With SevenNet-0 (machine-learned potential), we obtain for trigonal GaPNSb (P3m1) (remark: doubtful: it relaxed to a cell whose proportions differ from the given one's by over 8%) a volume per atom of 20 Å^3/atom.
With DFT-PBEsol, we obtain for BaPbTi2O6 (Amm2) an electron band mass of 0.75 m_e.
Calculations on trigonal Ba3SiSe (P3m1) with PET-OMat-S (machine-learned potential) yield a lowest zone-centre optic mode frequency (negative when imaginary) of 21.80 cm⁻¹.
Calculations on orthorhombic AuRbSe (Cmcm) ([001], [010] shear strain component = +1.5%) with DFT-PBE (remark: without LO-TO splitting) yield a maximum zone-center phonon frequency (no LO-TO splitting) of 222 cm⁻¹.